Simulation summary

B2NP (space group P-4m2) by GGA-PBEsol -> modulus of rigidity (Hill average) 214.5 GPa, isotropic Young's modulus in the Voigt–Reuss–Hill (VRH) scheme 492.0 GPa, elastic tensor component C11 516.3 GPa, elastic tensor component C12 39.99 GPa, elastic tensor component C13 118.7 GPa
hafnium zirconium nitride (HfZrN2) (space group P4/mmm), on the lattice of HfTiN2 by revPBE (remark: without LO-TO splitting) -> highest phonon wavenumber at q = 0 (without LO–TO splitting) 586 cm^-1